Calculated properties

compound, system, method, remark, isotropic hyperfine parameter a(⁶⁹Ga) [MHz], dipolar hyperfine coupling T(⁶⁹Ga) (A∥ = A_iso + 2T) [MHz]
GaN, "P(N)-As(N) pair, charge +1, spin 1/2, about C1 symmetry, nucleus: Ga with 3 N at 1.92 to 1.93 Å and 1 As at 2.29 Å, 2.29 Å from the atom with the most spin, the higher in isotropic coupling's size of 2 such", r2SCAN on HSE06 geometries, the isotropic part lacks core polarization; in a test radical the isotropic part was over 25% off the all-electron value, -31.5, -1.58